Q: What does TASK give for missing O atom near the interface of amorphous HfO2 with amorphous InGa3Zn2O8 (at a depth of 1.7 Å in amorphous InGa3Zn2O8 from interface 2, with 2 Ga, 1 In and 1 Zn nearest neighbors) (remark: one site in one model; the glass itself may hold the carrier; a nearby site is lower; a lower state of another sort isn't counted; includes a wider rearrangement of the stack; not converged with the cell's size; a lower structure may be missing; the same calculation in HSE06 missed its lab check)?
A: The thermodynamic transition level ε(+2/0) relative to the valence band maximum of amorphous InGa3Zn2O8 is 1.93 eV.

Q: What does HSE06 hybrid DFT give for a Ge interstitial in silicon (Si) (minimum-energy configuration at every charge state)?
A: The minimum principal component of the elastic dipole tensor for q = 0 (positive = expansive) is 4.7 eV, the intermediate principal elastic dipole component, charge 0 (sign convention: positive = expansive) is 7.3 eV and the maximum eigenvalue of the elastic dipole tensor P_ij for q = 0 (positive = expansive) is 16.1 eV.

Q: What does BEEF-vdW on rescaled rev-vdW-DF2 geometries give for Rh in place of one Al atom in the top plane of the Al-terminated θ-CuAl2(001) surface (Rh relaxes off the site) (remark: the same calculation in rev-vdW-DF2 missed its lab check on pure metals)?
A: The substitution energy E_sub (Rh on the Al site, elemental solid reference states) is -0.93 eV and the ΔE_seg (this site minus the equivalent site at 4.7 Å depth) is 0.01 eV.

Task: estimate the r2SCAN meta-GGA result for a Zn atom (bonded to 4 O; 2.60 Å from the defect) at interstitial H (charge +1; as a hydroxyl; nearest metals Zn at 2.5 Å, In at 2.6 Å, Zn at 2.6 Å, Zn at 2.6 Å and Zn at 2.6 Å) in a-InZnO (In:Zn = 1:3) (remark: not checked against measurements; a learned potential made the glass; without the cell's charged background, about 0.2 eV higher per unit of positive charge; with the core hole its sign may differ).
Answer: initial-state chemical shift of the Zn 1s binding energy from its mean in the defect-free film 0.29 eV and initial-state ΔBE(Zn 1s) vs. the same atom without the defect 0.04 eV

Q: What does PBE0-D3(BJ)/SMD//B3LYP-D4 with no outer waters give for the aqueous conversion of [MoO2(C3H3O4)2(H2O)] (distorted octahedral, singlet, ligand bound by 3 carboxyl O, protonated at carboxyl O ×2) to [MoO2(C3H3O4)(C3H4O4)(OH)] (octahedral, singlet, ligand bound by 3 carboxyl O, protonated at carboxyl O ×3) (balanced by liquid water; ligand, in any protonation state: malonate) (remark: not checked against measurements)?
A: The standard free energy change ΔG° at 25 °C is -5.1 kJ mol⁻¹.

Q: What does ωB97X-D3(BJ) give for gaseous CoCp(NH3)⁻ (quartet, in loosely held pieces, anion of: ammine(cyclopentadienyl)cobalt) (remark: a structure keeps a stray imaginary mode; the ion is at best metastable)?
A: The E_ZPE is 3.155 eV.

Task: estimate the r²SCAN+rVV10 result for the reaction WF6 → WF5* + F* (dissociative adsorption) on uncovered Ru(0001) surface (1.01 nm² slab cell) (remark: the saddle covers only a later part of the step).
Answer: transition-state Bader charge of the reacting Ru atom -0.15 e, transition-state Bader charge of the reacting W atom 2.65 e and transition-state Bader charge of the reacting F atom -0.68 e

Q: What does rev-vdW-DF2 give for a (301)-oriented surface of cobalt monosilicide (CoSi) (P213, cubic) (outer planes as cut: Si/Si/Co/Co at depths of 0.0/0.1/0.4/0.6 Å) (remark: not checked against measurements)?
A: The surface formation energy is 2.6 J/m^2.

Task: estimate the r²SCAN+rVV10 result for a Sn atom (in C4H13N2OSn; bonded to O and 2 N, and to O of the surface) of the adsorbed product of the step O-Sn(NMe2)3* + H2O → O-Sn(NMe2)2(OH)* + HNMe2 (earlier: Sn(NMe2)4 binds at O-H and loses NMe2 as HNMe2) on α-cristobalite SiO2(101) surface with 4.9 single silanol groups per nm² (θ = 0.61 nm⁻²) (remark: the product may have lower forms).
Answer: bonded Sn–O distance 1.98 Å, minimum Sn–N bond length 2.01 Å, d_max(Sn–N) 2.04 Å, Sn–O(surf) bond length 1.95 Å and height above the topmost non-hydrogen atom of the adsorbate-free surface 1.4 Å

Task: estimate the r2SCAN meta-GGA result for an In atom (bonded to 5 O; 3.98 Å from the defect) (the lower in coupling of 2 such) at an O vacancy holding two H (charge 0; as two H on metals; the missing O was bonded to 3 In; nearest metals In at 2.0 Å, In at 2.4 Å, In at 2.5 Å, In at 2.6 Å and In at 3.1 Å) in amorphous indium gallium zinc oxide with an atomic ratio of In:Ga:Zn = 5:1:6 (remark: such values missed their lab check, which had only other elements; a learned potential made the glass; includes a lasting rearrangement of the glass).
Answer: indium-115 quadrupolar coupling C_Q -172 MHz and EFG tensor asymmetry 0.44

Task: estimate the transition-state theory on r²SCAN+rVV10 result for tricarbonyl(cycloheptatriene)molybdenum adsorbed on a full inhibitor layer of butanal (bound by butanal → C4H7O* + ½ H2; 5.9 per nm²), less one molecule per cell, on bare Mo(110) slab (lateral cell area: 1.54 nm²) (remark: not checked against measurements; with estimated vibrations).
Answer: molecular desorption activation energy from the local Arrhenius slope at 250 °C 0.55 eV, log10 of the pre-exponential factor for molecular desorption in s⁻¹ at 250 °C 17.9, log10(k_des/s⁻¹) for molecular desorption at 150 °C 11.3 and log10(k_des/s⁻¹) for molecular desorption at 250 °C 12.6

Q: What does r²SCAN+rVV10 give for a regular Si-N bond near the interface of nitrided SiO2 on 4H-SiC(11-20) (0.8 Å into the 4H-SiC from interface 1, total charge 0, reaction: among the atoms of Si-N + HF, a step that breaks F-H and forms Si-F and N-H) (remark: one path at one site in one model; a more direct path may be much lower; not checked against measurements)?
A: The ΔE_TS vs. neutral site + HF(g) is 1.30 eV.

Task: estimate the BEEF-vdW on rev-vdW-DF2 geometries result for an ordered monolayer of the phosphonic acid C6H7O3P (R-PO(OH)2 → RPO3H* + ½ H2, R = phenyl) on unmodified tantalum (110) (molecules packed at 4.35 per nm², 2 to a cell) (remark: this kind of calculation missed its lab check; such changes were mostly too negative).
Answer: work function change upon coating -2.70 eV

Q: What does r²SCAN+rVV10 give for one CO molecule in low-k organosilicate glass (SiCOH) with a 1:3 CH3:Si ratio (Si30C10O55H30 supercell) (site of lowest insertion energy in one supercell, nearest atom of the unperturbed glass 3.34 Å from its center, tightest contact C–H 2.93 Å) (remark: not checked against measurements; the glass is a bond-switching model)?
A: The energy of solution from the gas phase (negative if energetically favourable) is -0.28 eV and the ΔZPE of dissolution is 0.02 eV.

Q: What does LAK on r²SCAN+rVV10 geometries give for 2H-WS2:Nb (P63/mmc, [Nb] = 5.7×10²⁰ cm⁻³, 3.12% of W sites) (bulk layered material, ordered neutral dopants, lattice constants fixed at pristine r2SCAN+rVV10 values, SOC neglected) (remark: the same calculation in HSE06 missed its lab check)?
A: The calculated E_g(doped) − E_g(undoped), taken between host-like band edges is -0.039 eV.

Q: What does harmonic transition-state theory on rev-vdW-DF2 give for RuH* → Ru* + H* on Al-terminated RuAl(100) (remark: this method missed its lab check on barriers)?
A: The log10 k_f(200 °C) in s⁻¹ is 5.2, the log10 k_f(300 °C) in s⁻¹ is 6.5, the log10 k_f(400 °C) in s⁻¹ is 7.4 and the log10(k_rev/s⁻¹) at 300 °C, per site at unit coverages is 9.0.

Task: estimate the ωB97M-V//ωB97X-D3(BJ) result for gaseous (CH3)2NCHCH2OH (remark: not checked against measurements).
Answer: IE_ad 5.34 eV

Task: estimate the ωB97M-V//ωB97X-D3(BJ) result for gaseous CClBr2 (name: dibromochloromethyl radical) (remark: not checked against measurements).
Answer: IE_v 8.21 eV, E(neutral) − E(anion) with both at the neutral equilibrium geometry 1.00 eV, EA (adiabatic) 2.20 eV and anion vertical electron detachment energy (VEDE) 3.25 eV

Task: estimate the HISS result for a regular Si-Si bond near the interface of SiO2 on Si0.75Ge0.25(001) strained to Si (1.6 Å into the Si0.75Ge0.25 from interface 1, at a site bonded to 1 O + 3 Si) (remark: one site in one model; shallow levels aren't counted).
Answer: stable charge state q for E_F anywhere in the Si0.75Ge0.25 band gap 0.00 e

Q: What does r²SCAN+rVV10 give for wurtzite-structure Al0.67Sc0.33N with 12.5% cation-site occupancy by hafnium and 4.17% charge-compensating metal-site vacancies (zero pressure, one Al24Sc16Hf6N48 SQS)?
A: The effective coordination number of N is 3.7 and the average bond length of N is 1.980 Å.

Q: What does harmonic transition-state theory on r²SCAN+rVV10//rev-vdW-DF2 give for the reaction Ti(N(CH3)2)2Cl2* + AlH(CH3)2* → Ti(N(CH3)2)2Cl* + AlH(CH3)2Cl* on Al-terminated γ-TiAl(110) (remark: the same calculation in rev-vdW-DF2 missed its lab check on barriers; the saddle is only one stage's, and another may be higher; DFT didn't follow the whole path; the slab's lower magnetic state isn't used)?
A: The base-10 logarithm of the per-site forward rate constant in s⁻¹ at 200 °C and unit coverages is 2.7, the base-10 logarithm of the per-site forward rate constant in s⁻¹ at 300 °C and unit coverages is 4.7 and the base-10 logarithm of the per-site forward rate constant in s⁻¹ at 400 °C and unit coverages is 6.0.

Task: estimate the RPBE-D3//r²SCAN+rVV10 result for aniline adsorbed on 4H-SiC(0001), with one H on each top Si atom (not dissociated, surface concentration 1.02E14 cm-2) (remark: not checked against measurements).
Answer: adsorption energy E_ads (negative = exothermic) -0.46 eV

Task: estimate the r2SCAN meta-GGA result for wurtzite AlN with Sc on 41.7% of the cation sites, with the dopants filling whole columns along c (stress-free, Al28Sc20N48 cell, uniform polarization reversal through the layered hexagonal structure) (remark: the same calculation in r2SCAN+rVV10 missed its lab check; real films switch at far lower fields).
Answer: intrinsic switching field from the maximum slope of the energy path, forward 13.0 MV/cm and homogeneous-switching coercive field from the path's steepest slope, backward 12.6 MV/cm

Task: estimate the harmonic transition-state theory on rev-vdW-DF2 result for the reaction WF6* + H* → WF5* + HF* on Si-terminated tetragonal WSi2(112) (remark: this method missed its lab check on barriers; only an estimate, as no saddle converged; further bonds break past the saddle).
Answer: base-10 logarithm of the per-site forward rate constant in s⁻¹ at 200 °C and unit coverages -4.0, base-10 logarithm of the per-site forward rate constant in s⁻¹ at 300 °C and unit coverages -1.3, base-10 logarithm of the per-site forward rate constant in s⁻¹ at 400 °C and unit coverages 0.6 and log10(k_rev/s⁻¹) at 300 °C, per site at unit coverages 5.3

Task: estimate the r2SCAN meta-GGA result for a free-standing 1.17 nm thick (001) film of MoSi2 (I4/mmm) (9 atomic layers, both faces Si-terminated and cut 1.29 Å above the next Mo layer) (remark: this method missed its lab check on elements' work functions).
Answer: Φ 4.55 eV

Task: estimate the PBEsol on r²SCAN+rVV10 geometries result for H(O) substitutional point defect at the 180° domain wall with (010) wall plane in FE orthorhombic Pca2_1 Hf0.5Zr0.5O2 (with the tetragonal pattern reversed and the polar layers in register, which is locally Pbca, cations ordered in planes that alternate along c, charge +1, defect at (0.25, 0.75, 0.25) of the non-polar parent's cell, 3-fold O site, one defect per 53 Å² of wall) (remark: not checked against measurements; uncorrected for its images' field, which can attract the wall).
Answer: defect-to-DW binding energy (positive means attraction) 0.004 eV and absolute energy difference between the two domains 0.000 eV

Task: estimate the optB88-vdW//rev-vdW-DF2 result for atomic O adsorbed on Si-terminated PtSi(011) (axes b < a < c) (remark: the same calculation in rev-vdW-DF2 missed its lab check; the surface itself rearranges).
Answer: E_f (vs. H2O(g), H2(g)) -0.56 eV

Q: What does LAK on r²SCAN geometries give for an O atom (bonded to 2 Ga and 1 Zn; 3.22 Å from the defect) at an O vacancy holding one H (charge -1; as H on metal; the missing O was bonded to 2 Ga and 1 Zn; nearest metals Ga at 1.3 Å, Ga at 2.0 Å, Zn at 2.1 Å, Ga at 3.1 Å and Ga at 3.3 Å) in amorphous Ga-Zn oxide (Ga:Zn = 2:1) (remark: such values missed their lab check; a learned potential made the glass; metals trap two of the electrons, and in HSE06 such forms are almost never as stable as charge +1; the sign means little, as η is near 1)?
A: The C_Q(¹⁷O) is -4.36 MHz.

Task: estimate the transition-state theory on optB88-vdW//r²SCAN+rVV10 (no better than guessing on published processes) result for the initial uptake of (2,4-dimethylpentadienyl)(ethylcyclopentadienyl)ruthenium after the inhibitor butanal (100 Pa; a layer with a one-molecule gap in each cell wherever it stays) on bare Ru(0001) vs. a-SiO2 (4.1 OH/nm²) (precursor supplied at 10 Pa) (remark: r2SCAN+rVV10 missed its lab check on sticking probabilities; first steps on ideal surfaces, not a film's selectivity; one patch of a glass that a learned potential made; the limits are for a further step that takes 1 s or no time; the slab has a lower form; this approach missed its lab check on selectivity; uptake on Ru(0001) may be too high; uptake on SiO2 is rough).
Answer: lower bound on log10(r_uptake on Ru(0001) / r_uptake on SiO2) at 150 °C -1.0 and orders of magnitude by which uptake on Ru(0001) is faster than on SiO2 at 150 °C, upper limit 3.2

Task: estimate the rev-vdW-DF2//r²SCAN+rVV10 result for the reaction O-H* + Mo(NtBu)2(NMe2)2 → O-Mo(NtBu)(NHtBu)(NMe2)2* (Mo(NtBu)2(NMe2)2 = bis(tert-butylimido)bis(dimethylamido)molybdenum) on m-ZrO2(-111) hydroxylated with 4.5 bridging OH nm⁻² (lateral cell area: 1.33 nm²) (remark: r2SCAN+rVV10 missed its lab check on barriers; includes a rearrangement of the surface).
Answer: activation barrier from the adsorbed state 0.28 eV

Task: estimate the r²SCAN+rVV10 result for one N2 molecule in glassy Al2SiO5 (diffusion bottleneck of a single cell, in an Al4Si2O6 ring, centered 1.57 Å from the closest atom of the guest-free glass, closest contact d(N–O) = 2.40 Å) (remark: a learned potential made the glass; bonds of the glass change; a lower path may be missing).
Answer: length of the activated jump 4.7 Å, maximum host-atom displacement between the endpoints of the migration step 0.3 Å, migration energy E_m for that individual jump from its shallower side, computed with coarser settings 1.14 eV and energy barrier for that single jump from its lower-energy side at coarser settings 2.61 eV

Q: What does r²SCAN on HSE06 geometries give for a N substitutional on O in hafnia (HfO2) (Pca21, orthorhombic) (charge +2, spin 1/2, on the O site with 3 Hf at a mean 2.10 Å, about C1 symmetry, nucleus: O with 1 N at 1.39 Å and 3 Hf at 2.21 to 2.42 Å, 1.39 Å from the atom with the most spin) (remark: the electron may be partly the host's own)?
A: The eQV_zz/h at the ¹⁷O nucleus is -11.3 MHz and the spin density integrated over the atom's Voronoi cell is 0.132 electrons.